Simulation summary

Co [P63/mmc], free-standing 1.7 nm thick (10-10) film, 16 atomic layers, both faces Co-terminated and cut 0.71 Å above the next layer, 300 K, current along [1-210]; r²SCAN on rescaled PBEsol geometries (remark: not checked against measurements); ballistic conductance per unit width for a Fermi level shift of -0.2 eV 23.0 G₀/nm; ballistic conductance per unit width for a Fermi level shift of -0.1 eV 24.1 G₀/nm; ballistic conductance per unit width for a Fermi level shift of +0.1 eV 25.4 G₀/nm; ballistic conductance per unit width for a Fermi level shift of +0.2 eV 25.9 G₀/nm
amorphous Ga-Zn oxide (Ga:Zn = 5:1), Ga atom (bonded to 4 O; 2.52 Å from the defect) at interstitial H (charge -1; as a hydroxyl; nearest metals Ga at 2.4 Å, Ga at 2.5 Å, Ga at 2.5 Å, Ga at 2.6 Å and Zn at 2.6 Å); LAK on r²SCAN geometries (remark: such values missed their lab check; a learned potential made the glass; metals trap two of the electrons; includes a lasting rearrangement of the glass); ⁷¹Ga quadrupolar coupling constant C_Q 17.1 MHz
Si(100)-(2×1) with the dangling bond of each dimer atom saturated by H, band of the symmetric Si-O stretch of O bonded to C and Si (mixed with the skeletal bend at CH bonded to two C; the lower in wavenumber of 2 such; one mode per cell) at the reacting site after the step Si-H* + SiPh(OMe)3 → Si-SiPh(OMe)2* + MeOH, supercell cross-section 1.2 nm²; PBEsol (remark: not checked against measurements; the product may have lower forms); integrated IR absorption intensity per cell, polarised along the surface normal 13 km/mol
substitutional Se at one S site next to a vacant S site in the same S plane of freestanding single-layer 2H-MoS₂; rev-vdW-DF2 (remark: not checked against measurements); E_b (neutral defects, > 0 is attractive) 0.01 eV
HfZrO4 [Pc], F on O's site next to W on Hf's site, polar orthorhombic phase, Hf and Zr in alternate (001) planes, charge 0, spin 3/2, on the O site with 2 Hf and 1 Zr at a mean 2.11 Å, about C1 symmetry; DD-PBE0 on HSE06 geometries; spin population summed over all F atoms 0.07 electrons; spin population summed over all Hf atoms 0.03 electrons; spin population summed over all O atoms 0.58 electrons; spin population summed over all W atoms 2.18 electrons; spin population summed over all Zr atoms 0.14 electrons
a-In–Ga–Zn–O with cation ratio In:Ga:Zn = 1:1:2, O atom (neighbours Ga at 1.85 Å (which has 4 O), Zn at 1.90 Å (4 O), Ga at 1.93 Å (3 O); 3.07 Å from the defect) at an O vacancy (charge 0; the missing O was bonded to 1 Ga and 2 Zn; nearest metals Zn at 1.6 Å, Ga at 1.6 Å, Zn at 2.1 Å, Zn at 3.3 Å and Ga at 3.3 Å), 1 eV smearing, energy calibration from the experimental ZnO peak position; LAK with a full core hole on r²SCAN geometries (remark: such values missed their lab check; a learned potential made the glass; includes a lasting rearrangement of the glass); E_onset (O K-edge, σ = 0.25 Mb) 531.97 eV; center of gravity of the O K-edge absorption from 528 to 548 eV 538.56 eV; energy of the 1st of 2 peaks in the oxygen K-edge X-ray absorption spectrum 536.0 eV; O K-edge NEXAFS peak energy (2nd peak out of 2) 539.3 eV
Y-for-Hf substitution in the TiN(001)/a-HfO₂/TiN(001) stack, 2.4 Å from the outermost electrode layer at interface 1, site with 1 N + 5 O nearest neighbours, areal density 8.6×10¹³ cm⁻²; LAK (remark: one site in one model); change in the electrode's Bader electron count caused by the defect -0.36; yttrium Bader charge 2.21 e
t-Hf₀.₅Zr₀.₅O₂ (101) slab in vacuum (P42/nmc, 6 cation layers), indexed on a 3.6 × 3.6 × 5.2 Å cell, Hf and Zr in alternate planes, with 2 H2O taken up on each face, doped with 2 La for Hf and 1 O vacancy per 45 Å² cell, dopants in the middle layers; LDA on r²SCAN+rVV10 geometries (remark: not checked against measurements; the doped film is only metastable; sensitive to the arrangement of H; its sign can depend on which middle layer the dopants took); doping-induced change in the vacuum-level step (face with the higher undoped vacuum level minus face with the lower) -0.03 eV
low-cristobalite SiO₂ (101) facet carrying trimethylsilyloxy groups at 2.4/nm² and OH at 2.4/nm², O atom (in a molecule with no bond to the surface; bonded to C and Hf; one of 4 alike) of intact adsorbed Hf(OMe)4, adsorbed at a surface density of 0.61 × 10¹⁴ per cm²; PBEsol ΔSCF on r²SCAN+rVV10 geometries (remark: not checked against measurements; one of several forms of this termination); ΔBE(O 1s) vs. O bonded to C and Hf in Hf(OMe)4(g) -0.49 eV
the reaction WOCl4* → WCl4* + O* on Si-terminated tetragonal WSi2(112) precovered with 14.5 Si per nm², 1.24 nm² cell; harmonic transition-state theory on optB88-vdW//rev-vdW-DF2 (remark: the same calculation in rev-vdW-DF2 missed its lab check on clean surfaces' barriers; the surface itself rearranges; the layer rearranges into a lower form than its reference; the barrier may be too high, as the path starts above the reactants' lowest state; the saddle has no imaginary mode on a rigid slab; the search may have missed a lower arrangement of the layer; further bonds break past the saddle); 200 °C forward rate constant, log10(k/s⁻¹) 6.8; 300 °C forward rate constant, log10(k/s⁻¹) 7.9; 400 °C forward rate constant, log10(k/s⁻¹) 8.7
amorphous InGaZnO4, Ga atom (bonded to 4 O; 3.41 Å from the defect) at an O vacancy with one H 2.4 Å away (charge -1; as H on metal; the missing O was bonded to 3 In and 1 Ga; the metals nearest to the vacant site are Ga at 1.4 Å, In at 1.9 Å, In at 2.1 Å, In at 2.5 Å and Ga at 3.4 Å); r2SCAN (remark: not checked against measurements; a learned potential made the glass; it may ionize in a larger cell; metals trap two of the electrons, and in HSE06 such forms are almost never as stable as charge +1; without the cell's charged background, about 0.2 eV higher per unit of positive charge; with the core hole its sign may differ); initial-state Ga 1s binding energy relative to the average for gallium in the defect-free film -0.24 eV; defect-induced initial-state shift in the Ga 1s binding energy of the same atom -0.32 eV
a-In–Ga–Zn–O with cation ratio In:Ga:Zn = 1:1:4, O atom (neighbours Ga at 1.90 Å (which has 4 O), Ga at 1.93 Å (4 O), Zn at 2.04 Å (4 O), In at 2.33 Å (5 O); 3.16 Å from the defect) at an O vacancy (charge 0; the missing O was bonded to 2 In and 2 Zn; nearest metals In at 1.5 Å, Zn at 1.8 Å, Zn at 2.2 Å, Ga at 3.0 Å and In at 3.1 Å); r²SCAN with half a core hole (remark: such values missed their lab check; a learned potential made the glass); chemical shift of the O K absorption edge onset vs. the same atom with the defect absent 0.82 eV; shift of the intensity-weighted mean energy of the O K-edge absorption vs. the same atom with the defect absent 0.45 eV
Si diffusion along the Σ3 (110) twist grain boundary in bcc Mo; r2SCAN (remark: this method missed its lab check); diffusion activation energy along [1-12], including any defect formation 3.76 eV; diffusion activation energy along [1-1-1], including any defect formation 3.76 eV; change in diffusion activation energy from bulk to boundary (direction of lowest activation energy) -0.48 eV; activation enthalpy of s·δ·D_gb relative to volume diffusion, lowest-energy direction -0.61 eV
rutile TiO₂ [P4₂/mnm], magnesium–vacancy complex (Mg_{Ti}–Va_{O}), charge -1, spin 1/2, about C1 symmetry, nucleus: O with 2 Ti at 1.83 to 1.97 Å and 1 Mg at 1.97 Å, 1.97 Å from the atom with the most spin; PBEsol on HSE06 geometries (remark: the sign means little, as η is near 1); eQV_zz/h at the ¹⁷O nucleus -1.79 MHz
4H-SiC(0001) surface with each topmost Si atom terminated by one H atom, etch step (*C)3Si• + HCl(g) → (*C)3SiCl + H(g) (the dangling bond taking Cl from HCl), supercell cross-section 0.98 nm²; r²SCAN+rVV10 (remark: on the hexagonally stacked one of this polytype's two terraces); product Si-Cl bond length (new bond) 2.07 Å
exchange reaction SnCl₂(g) + AlH(CH₃)₂(g) → SnHCl(g) + Al(CH₃)₂Cl(g); CCSD(T)//ωB97X-D3(BJ) (remark: not checked against measurements); ΔH_rxn at 298 K -24.4 kJ/mol
Ga dangling bond with three N back-bonds plus an added O atom near the interface between SiO₂ and the polar faces of Al₀.₂₅Ga₀.₇₅N, cation-polar (0001) Al₀.₂₅Ga₀.₇₅N/SiO₂ interface #1, site 0.6 Å into Al₀.₂₅Ga₀.₇₅N; TASK (remark: one site in one model; a metastable level in HSE06; a lower structure may be missing; the passivant also bonds to other atoms; the passivant doesn't stay bonded at the defect; the defect moves or rebonds away from this site; the same calculation in HSE06 missed its lab check); defect transition level (+1/0) above E_V of Al₀.₂₅Ga₀.₇₅N 0.49 eV
3C-GaP, cadmium–oxygen complex (Cd_{Ga}–O_{P}), q = -2; r2SCAN (remark: such values missed their lab check, which had only other elements; one k-point can split like atoms by about 0.3 eV); initial-state chemical shift of the Ga 2p binding energy with respect to the defect-free host, averaged over 2 atoms located 2.5 Å from the center of the defect -0.64 eV; defect-induced change in the 2p binding energy of one gallium atom 2.6 Å from the center of the defect (initial-state model, relative to the perfect crystal) -1.13 eV; defect-induced change in the 2p binding energy of one phosphorus atom 2.9 Å from the center of the defect (initial-state model, relative to the perfect crystal) -0.99 eV; initial-state chemical shift of the P 2p binding energy with respect to the defect-free host, averaged over 2 atoms located 3.4 Å from the center of the defect -1.00 eV; initial-state chemical shift of the P 2p binding energy with respect to the defect-free host, averaged over 2 atoms located 3.7 Å from the center of the defect -0.59 eV; defect-induced change in the 2p binding energy of one phosphorus atom 3.8 Å from the center of the defect (initial-state model, relative to the perfect crystal) -0.40 eV
monoclinic ZrO2 [P21/c], Nb on Zr's site, charge -1, spin 1, about C1 symmetry, nucleus: Nb with 7 O at 2.11 to 2.28 Å, part of the defect and with the most spin; DD-PBE0 on HSE06 geometries (remark: transition-metal guests' couplings missed their lab check; much of the isotropic part may be the PAW potential's error; the PAW potential put a test molecule's isotropic part far off; the orbital term is left out, and may be large); ⁹³Nb isotropic hyperfine coupling constant -235 MHz
reaction of [Zr(OH)₂(H₂O)₆]²⁺ with C₂H₆O₂ in water to give [Zr(C₂H₅O₂)(OH)(H₂O)₅]²⁺ and 2 H₂O, ligand, in any protonation state: ethylene glycol; r²SCAN-D4/SMD//B3LYP-D4 with no outer waters (remark: not checked against measurements, and ωB97M-V/SMD's mean absolute error on binding constants is 9.3 log units); log10(K_eq) at T = 25 °C 1.9
non-crystalline In-Zn oxide of metal composition In:Zn = 1:2, O atom (bonded to 2 In and 2 Zn; 3.68 Å from the defect) at interstitial H (charge +1; as a hydroxyl; nearest metals Zn at 2.3 Å, Zn at 2.4 Å, In at 2.5 Å, Zn at 2.5 Å and Zn at 2.6 Å); LAK on r²SCAN geometries (remark: such values missed their lab check; a learned potential made the glass); ¹⁷O NMR quadrupolar coupling parameter C_Q 2.76 MHz
hydroxylated α-Al₂O₃(0001) surface with 15.3 bridging OH groups per nm², band of the Al-O stretch of OH bonded to two Al (mixed with the bend of OH bonded to two Al; one mode per cell) at the reacting site after the step O-H* + (O)2HfCl2* → (O)3HfCl* + HCl (earlier: HfCl4 binds at O-H and loses Cl as HCl, then the grafted group loses Cl as HCl to another O-H), supercell cross-section 1.4 nm²; PBEsol (remark: the product may have lower forms); d_avg of the bonds involved in the stretching mode 1.839 Å
amorphous GeSe2, reaction Ge-Se + HBr → Ge-Br + H-Se of one molecule with one Ge-Se bond, at one 2.5 Å bond picked for a low transition state, with the attacked Ge bonded to 3 Se, and the leaving Se to 2 Ge at an angle of 93° to the bond, before the molecule comes; r²SCAN+rVV10 (remark: a learned potential made the glass); attacked-Ge Bader charge 0.70 e; Bader charge q(Se) of the leaving atom -0.56 e
rutile SnO2 [P42/mnm], Cr on Sn's site, charge +2, spin 1, about C2v symmetry, nucleus: Sn with 6 O at 2.05 to 2.16 Å, 3.73 Å from the atom with the most spin, mean of 4 alike; DD-PBE0 on HSE06 geometries; spin density integrated over the atom's Voronoi cell 0.002 electrons